r2SCAN+rVV10 gives Pd₃Sn (110) [Pm3̄m] deposited on ZnAl₂O₄ (110) [Fd3̄m] (remark: this method failed a lab check: work of separation) a work of separation of 1.43 J/m².

r2SCAN+rVV10 predicts that LaSn₃ (100) [Pm3̄m] deposited on Cr₂O₃ (101̄1) [R3̄c] (remark: this method failed a lab check: work of separation) has a work of separation of 2.26 J/m².

r2SCAN+rVV10 gives LaAlO₃ (101̄4) [R3̄c] (distorted by relaxation) deposited on W (110) [Im3̄m] (remark: this method missed its lab check) an electronic permittivity of the film along the normal of 4.41.

r2SCAN+rVV10 with HSE06 band edges gives I-42d CdSnP2(110) on I-42d ZnSnP2(110) (remark: not checked against measurements) a valence offset (film less substrate) of 0.02 eV and a conduction offset (film less substrate) of -0.50 eV.